Simulation summary

We ran DFT-PBEsol on In2SbF in P4/nmm and found that its ρ_calc is 6.459 g/cc, its mean distance to the closest neighbouring atom is 2.720 Å, its lattice parameter a is 4.012 Å, its lattice constant c is 11.83 Å and its mean Sb-site bond distance (CN = 5) is 3.011 Å. We ran PBE+D3(BJ) on monoclinic ordered Sc₂Se₁.₅Te₁.₅ in P2/m and found that its ρ_calc is 5.158 g/cc, its mean distance to the closest neighbouring atom is 2.700 Å, its lattice parameter a is 6.828 Å, its b-axis lattice constant is 3.934 Å, its lattice constant c is 9.819 Å and its ∠(a, c) of the conventional cell is 102.6 °. We ran DFT-PBEsol on tetragonal SrTiO₃ in P4mm and found that its ρ_calc is 5.147 g/cc, its mean distance to the closest neighbouring atom is 2.081 Å, its lattice parameter a is 3.894 Å, its lattice constant c is 3.904 Å and its mean Sr-site bond distance (CN = 12) is 2.756 Å. Measurements on SrTiO3 (Pm-3m) find a density of 5.13 g/cm³ (specific gravity). We ran PBE+D3(BJ) on V2SSe3 in P3m1 and found that its ρ_calc is 5.660 g/cc, its mean distance to the closest neighbouring atom is 2.433 Å, its lattice parameter a is 3.267 Å, its lattice constant c is 11.77 Å and its mean V-site bond distance (CN = 6) is 2.446 Å. When tetragonal Co₂NCl in P-4m2 is calculated with DFT-PBEsol, the ρ_calc is 5.707 g/cc, the mean distance to the closest neighbouring atom is 1.917 Å, the lattice parameter a is 2.945 Å, the lattice constant c is 5.613 Å and the mean Co-site bond distance (CN = 2) is 1.777 Å. When 4H diamond (C) is calculated with DFT (r2SCAN), the ρ_calc is 3.523 g/cc, the mean distance to the closest neighbouring atom is 1.540 Å, the lattice parameter a is 2.512 Å, the lattice constant c is 8.287 Å and the mean C-site bond distance (CN = 4) is 1.543 Å. Experimentally, C (phase not stated) has a density of 3.51 g/cm³. We ran DFT-PBE on PbVCSn in Pmm2 and found that its ρ_calc is 7.039 g/cc, its mean distance to the closest neighbouring atom is 2.253 Å, its lattice parameter a is 3.185 Å, its b-axis lattice constant is 3.349 Å, its lattice constant c is 8.602 Å and its mean Pb-site bond distance (CN = 2) is 2.973 Å. When cubic ordered AlSb₀.₅As₀.₅ in F-43m is calculated with DFT-PBEsol, the ρ_calc is 3.995 g/cc, the mean distance to the closest neighbouring atom is 2.529 Å and the lattice parameter a is 11.86 Å. We ran DFT-PBEsol on spinel LiV₂O₄ (-1.5% [001] uniaxial strain) and found that its ρ_calc is 4.267 g/cc, its mean distance to the closest neighbouring atom is 1.912 Å, its min. V–1NN distance is 1.953 Å, its longest V bond length in the first coordination shell is 1.962 Å and its mean transverse normal strain is 0.491 %. When CoPt3Ge2Si2 in Pm is calculated with DFT-PBE, the ρ_calc is 11.53 g/cc, the mean distance to the closest neighbouring atom is 2.386 Å, the lattice parameter a is 5.508 Å, the b-axis lattice constant is 3.609 Å, the lattice constant c is 6.128 Å and the ∠(a, c) of the conventional cell is 90.18 °. We ran DFT (r2SCAN) on trigonal Ti₂CN in P3m1 and found that its ρ_calc is 5.135 g/cc, its mean distance to the closest neighbouring atom is 2.128 Å, its lattice parameter a is 3.030 Å and its lattice constant c is 14.85 Å. When cubic CoSi in F-43m is calculated with DFT-PBEsol, the ρ_calc is 4.551 g/cc, the mean distance to the closest neighbouring atom is 2.177 Å, the lattice parameter a is 5.026 Å and the shortest interatomic distance involving Co is 2.177 Å. In the lab, CoSi (cubic, P213) shows a density of 6.6 g/cm³. We ran DFT-PBE on zinc blende Si₀.₅Ge₀.₅ and found that its ρ_calc is 3.811 g/cc, its mean distance to the closest neighbouring atom is 2.425 Å, its lattice parameter a is 5.599 Å and its shortest interatomic distance involving Si is 2.425 Å. When rhombohedral ordered K₀.₅Na₀.₅F in R-3m is calculated with DFT-PBE, the ρ_calc is 2.558 g/cc, the mean distance to the closest neighbouring atom is 2.484 Å, the lattice parameter a is 3.565 Å, the lattice constant c is 17.72 Å and the mean K-site bond distance (CN = 6) is 2.642 Å. When tetragonal ZrVHg in I4mm is calculated with DFT-PBEsol, the ρ_calc is 10.38 g/cc, the mean distance to the closest neighbouring atom is 2.898 Å, the lattice parameter a is 2.913 Å, the lattice constant c is 12.92 Å and the mean Zr-site bond distance (CN = 12) is 2.988 Å. When monoclinic MnSb₂Se₄ in C2/m (collinear AFM, moments changing sign from one (001) plane to the next) is calculated with rVV10, the ρ_calc is 5.445 g/cc and the mean distance to the closest neighbouring atom is 2.687 Å.